trigonal TiMnTe4 in P-3m1 by DFT (LDA) -> atomic volume 24 Å3/atom
tetragonal Na3H2At in I4/mmm by r2SCAN+rVV10 -> conduction-band effective mass 0.45 m₀
Mg3Rh2Cu in Cmmm by PET-OMat-S (machine-learned potential) -> incompressibility 100 GPa
tetragonal Ir3Si in P4/mmm by DFT (LDA) -> density of states N(E) averaged over approximately E_F ± 0.2 eV 1.155 states/eV per atom, average v_F 3.588 10⁵ m/s